SrPtP in P-6m2
functional: r2SCAN
DOS within ~0.2 eV of E$_F$: 0.389 states/eV per atom
average band velocity magnitude at E$_F$: 7.091 10⁵ m/s

CuAu$_2$Ni in Pmmm
functional: PBEsol
remark: doubtful: it relaxed to a cell whose proportions differ from the given one's by over 8%
DOS within ~0.2 eV of E$_F$: 0.532 states/eV per atom
average band velocity magnitude at E$_F$: 5.331 10⁵ m/s

CuYSi in P4/nmm
functional: LDA
DOS within ~0.2 eV of E$_F$: 0.402 states/eV per atom

Al$_2$In$_3$P$_4$Sb in R3m
functional: r2SCAN
DOS within ~0.2 eV of E$_F$: 0.036 states/eV per atom

AgAs in P$\bar{3}$m1
functional: HSE06
DOS within ~0.2 eV of E$_F$: 0.317 states/eV per atom
average band velocity magnitude at E$_F$: 8.002 10⁵ m/s

Pb$_2$Co$_2$Sr in I4/mmm
functional: PBEsol
DOS within ~0.2 eV of E$_F$: 0.718 states/eV per atom
polycrystalline shear modulus in the Voigt-Reuss-Hill approximation: 23.83 GPa
modulus of elasticity (Hill average): 64.12 GPa
C$_{11}$: 98.19 GPa
C$_{12}$: 46.84 GPa
C$_{13}$: 59.33 GPa

CuIr3 in Cmmm, -2.4% uniaxial strain along [100]
functional: LDA+SOC
DOS within ~0.2 eV of E$_F$: 1.330 states/eV per atom
average band velocity magnitude at E$_F$: 3.142 10⁵ m/s

Pr$_2$CaS$_3$ in P$\bar{3}$m1, fixed CaLu$_2$S$_3$ cell
functional: HSE06
DOS within ~0.2 eV of E$_F$: 0.273 states/eV per atom
spin polarization near the Fermi level: 11.19 %
maximum site-projected spin moment: 1.953 μ_B

AlMoN$_2$ in I4$_1$/amd
functional: r2SCAN+rVV10
DOS within ~0.2 eV of E$_F$: 0.325 states/eV per atom

Nb2Pt in I4/mcm, -0.8% biaxial strain in the (001) plane
functional: HSE06
DOS within ~0.2 eV of E$_F$: 0.664 states/eV per atom
energy relative to the unstrained structure: 3.482 meV per atom
average of the two in-plane principal stresses (tension taken as positive): -3.984 GPa

SnCu$_2$Ca in R$\bar{3}$m
functional: LDA (VWN)+SOC
DOS within ~0.2 eV of E$_F$: 0.268 states/eV per atom

Pt$_2$RuV in P4/mmm, fixed VFePt$_2$ cell
functional: rev-vdW-DF2+SOC
DOS within ~0.2 eV of E$_F$: 1.105 states/eV per atom

Pb$_2$PtCaO$_6$ in Cmmm, +1.5% [100] uniaxial strain
functional: PBEsol
remark: doubtful: the average over energy may be far from the value at the Fermi level itself, and can even change the other way
DOS within ~0.2 eV of E$_F$: 0.304 states/eV per atom

Cu$_2$GeS$_3$ in Imm2
functional: WC
DOS within ~0.2 eV of E$_F$: 0.104 states/eV per atom

PtAu in Pmmn
functional: vdW-DF3-opt2
DOS within ~0.2 eV of E$_F$: 1.018 states/eV per atom
average band velocity magnitude at E$_F$: 3.434 10⁵ m/s

TiTaW2Mo4 in P4/mmm
functional: HISS
DOS within ~0.2 eV of E$_F$: 0.516 states/eV per atom

CuRh$_2$Zr in Fm$\bar{3}$m
functional: r2SCAN+D3(BJ)
DOS within ~0.2 eV of E$_F$: 0.823 states/eV per atom
average band velocity magnitude at E$_F$: 2.971 10⁵ m/s

ordered Sn$_{0.2}$Ge$_{0.8}$ in Imma
functional: PBEsol
DOS within ~0.2 eV of E$_F$: 0.065 states/eV per atom
polycrystalline shear modulus in the Voigt-Reuss-Hill approximation: 36.38 GPa
modulus of elasticity (Hill average): 90.72 GPa
polycrystalline Poisson's ratio ν (Hill average): 0.247
theoretical Vickers hardness (H$_v$, empirical model): 5.494 GPa
aggregate compressional wave velocity V$_P$: 4.473 km/s

AlGa$_2$Cu$_3$ in P4/mmm, fixed Ni$_3$Ga$_2$Al cell
functional: LDA
DOS within ~0.2 eV of E$_F$: 0.311 states/eV per atom

B2 AlIr, -1.5% [001] uniaxial strain
functional: PBEsol
DOS within ~0.2 eV of E$_F$: 0.329 states/eV per atom
average band velocity magnitude at E$_F$: 3.252 10⁵ m/s
energy relative to the unstrained structure: 2.708 meV per atom
axial stress under uniaxial loading (tensile positive): -4.478 GPa

V6WSi in Pm-3
functional: PBEsol
DOS within ~0.2 eV of E$_F$: 0.816 states/eV per atom
polycrystalline shear modulus in the Voigt-Reuss-Hill approximation: 86.48 GPa
modulus of elasticity (Hill average): 228.5 GPa
C$_{11}$: 329.7 GPa
C$_{12}$: 155.0 GPa
C$_{44}$: 85.90 GPa

SnAg$_2$BeTe$_4$ in I$\bar{4}$2m
functional: r2SCAN+rVV10
DOS within ~0.2 eV of E$_F$: 0.102 states/eV per atom

BaCuZnGa2 in I-4m2, on the lattice of BaAuZnGa2
functional: PBEsol
DOS within ~0.2 eV of E$_F$: 0.639 states/eV per atom
free-carrier plasma energy averaged over all directions: 4.600 eV
Drude ħω_p (ab-plane component): 4.559 eV
free-carrier plasma energy in the c direction: 4.682 eV
ρ × λ (directional average): 14.10 10⁻¹⁶ Ω m²
basal-plane ρλ: 13.12 10⁻¹⁶ Ω m²

Pt$_4$MoV in Pmmm
functional: optB86b-vdW
DOS within ~0.2 eV of E$_F$: 0.667 states/eV per atom